Computed values

MgScIrPt in F-43m, no. 216
functional: HSE12s
calculated bandgap energy: 0.00 eV

BaAg2Pb2 in I4/mmm, no. 139
functional: HSE06
calculated bandgap energy: 0.00 eV

Ni2CuSn in I4/mmm, no. 139, +2% equibiaxial strain in (001)
functional: WC
calculated bandgap energy: 0.00 eV

Fr5CuO2Te in P4/mmm, no. 123
functional: HISS
calculated bandgap energy: 1.92 eV